According to DFT-r2SCAN, Ir2HfGa in I4/mmm has a volume of 15.6 Å³/atom.

At the DFT-r2SCAN level, Ni5Si in P-62m shows a volume of 10.4 Å³/atom.

According to DFT-r2SCAN, La2Rh5Cu5 in Pmmm has a volume of 16.3 Å³/atom.

At the r2SCAN+rVV10 level, CsTbS2 in P63/mmc shows a volume of 28.8 Å³/atom.

According to r2SCAN+rVV10, Cu3SbTe4 in I-42m has a volume of 27.4 Å³/atom.

At the DFT-r2SCAN level, Na5ReN4 in Pmmn shows a volume of 15.4 Å³/atom.

According to DFT-r2SCAN, Sr2Fe2Ge2C in C2/m has a volume of 19.7 Å³/atom.

According to DFT-r2SCAN, La2Pt3GaGe4 in P-4m2 has a volume of 19.6 Å³/atom.

At the DFT-r2SCAN level, La7Nb3W4O30 in P-1 shows a volume of 13.2 Å³/atom.

At the r2SCAN+U level, MgMn2(PO4)2 in P1 shows a volume of 12.7 Å³/atom.

At the DFT-r2SCAN level, Sr2ScTaO6 in P21/c shows a volume of 13.1 Å³/atom.

At the r2SCAN+rVV10 level, Ba2AgZn3Bi4 in P-4m2 shows a volume of 28.3 Å³/atom.

According to DFT-r2SCAN, YZr4Rh5 in P4/mmm has a volume of 18.2 Å³/atom.

At the DFT-r2SCAN level, Mg3Au2 in P-3m1 shows a volume of 19.9 Å³/atom.

At the DFT-r2SCAN level, La2TiPt4Si3 in P-4m2 shows a volume of 18.7 Å³/atom.

According to DFT-r2SCAN, Ba2BiScTi2O9 in Cmmm has a volume of 12.9 Å³/atom.

According to DFT-r2SCAN, V8Ge2C3N3 in P-3m1 has a volume of 10.4 Å³/atom.

At the DFT-r2SCAN level, Zr4NbAl3 in C2/m shows a volume of 19.9 Å³/atom.

At the r2SCAN+rVV10 level, HgAtF in P-1 shows a volume of 29.1 Å³/atom.

At the DFT-r2SCAN level, CoAg2Zn5 in I4/mmm shows a volume of 14.2 Å³/atom.

According to DFT-r2SCAN, Sr3Ag3Zn2 in Cmcm has a volume of 26.4 Å³/atom.

At the DFT-r2SCAN level, Na3Ca3IO8 in R-3m shows a volume of 14.4 Å³/atom.

At the DFT-r2SCAN level, Zr3ZnN in Cmcm shows a volume of 17.1 Å³/atom.

According to DFT-r2SCAN, Sr2AuSn6 in Amm2 has a volume of 29.3 Å³/atom.

According to DFT-r2SCAN, CaCu2Au10 in Fmmm has a volume of 18.0 Å³/atom.

At the DFT-r2SCAN level, LTON in P1 shows a volume of 12.3 Å³/atom.

At the r2SCAN+rVV10 level, Cs2CaNb6Cl18 in R-3 shows a volume of 24.3 Å³/atom.

At the r2SCAN+U level, V3O4F2 in P21 shows a volume of 10.6 Å³/atom.

At the r2SCAN+rVV10 level, C12H12ClNO3 in P-1 shows a volume of 9.6 Å³/atom.

According to DFT-r2SCAN, TiTa6W2 in C2/m has a volume of 17.4 Å³/atom.

At the r2SCAN+rVV10 level, Rb3BrF2 in Immm shows a volume of 28.7 Å³/atom.

At the DFT-r2SCAN level, InCr5Se8 in F-43m shows a volume of 22.2 Å³/atom.